Computed values

compound	space group	system	expt.	method	remark	energy of formation [eV per atom]
Cs2SrPbF6	Fm-3m	-	-	PET-MAD-S 1.6 (machine-learned potential)	-	-3.21
cubic spinel zinc gallium oxide	-	-	-	DFT-PBE	-	-1.75
thallium indium sulfide (TlInS$_2$)	I222, #23	-	-	vdW-DF	-	-0.52
NbWSi$_4$	P2$_1$/m, #11	-	-	DFT-PBE	-	-0.37
cristobalite-type germanium(IV) oxide	P4$_1$2$_1$2, #92	-	GeO2 (phase not stated): formation enthalpy = -580 kJ/mol, or -2.004 eV/atom (298 K)	MACE-MPA-0 (machine-learned potential)	-	-1.79
Sc$_4$In$_2$O$_9$	Cm, #8	-	-	DFT-r2SCAN	doubtful: it includes the strain energy of another functional's geometry	-3.10
B$_4$Ge	Cm, #8	-	-	MACE-MPA-0 (machine-learned potential)	-	0.20
MgSO4	Cmcm	-	formation enthalpy = -1284.9 kJ/mol, or -2.2195 eV/atom (298 K)	MACE-MPA-0 (machine-learned potential)	-	-2.10
HfTiSi$_2$O$_8$	Imm2, #44	-	-	DFT-PBE	doubtful: it includes the strain energy of another functional's geometry	-2.81
Ca$_3$AgAu$_2$PSb$_2$	Pm, #6	-	-	PET-OMat-S (machine-learned potential)	-	-0.74
RuTeSe	Pmn2$_1$, #31	-	-	DFT-PBE	doubtful: it includes the strain energy of another functional's geometry	-0.33
GeSi9	Cm	-	-	PET-MAD-S 1.6 (machine-learned potential)	-	0.00
Li$_2$SnN$_2$	P$\bar{3}$m1, #164	-	-	MACE-MPA-0 (machine-learned potential)	-	-0.28
In$_2$GaAl$_2$Sb$_5$	Cm, #8	-	-	DFT-PBE	-	-0.14
TiCo2Al2	I4mm	-	-	revPBE	doubtful: it includes the strain energy of another functional's geometry	-0.45
HfSnSiGeO$_8$	I$\bar{4}$, #82	-	-	DFT-r2SCAN	-	-2.59
ScCoSi	Pnma, #62	-	-	DFT-PBEsol	doubtful: it includes the strain energy of another functional's geometry	-0.90
Mo$_2$Se$_2$STe	-	nanosheet	-	DFT (LDA)	-	-0.66
δ-titanium(II) hydride	Fm$\bar{3}$m, #225	-	formation enthalpy = -144 kJ/mol (cubic, 298 K)	PW91	doubtful: it includes the strain energy of another functional's geometry	-0.51
CaAl$_2$Si$_2$	P$\bar{3}$m1, #164	-	-	DFT-r2SCAN	doubtful: it includes the strain energy of another functional's geometry	-0.36
K$_2$H$_4$PN	Pm, #6	-	-	MACE-MPA-0+D3(BJ) (machine-learned potential)	-	-0.42
Sn4S5Se3	R3m	-	-	PET-OMat-S (machine-learned potential)	-	-0.37
ZrGeSb	P4/nmm	-	-	DFT-PBEsol	-	-0.69
SnSi$_4$GeC$_4$	Cm, #8	-	-	PET-OMAD-S (machine-learned potential)	-	0.16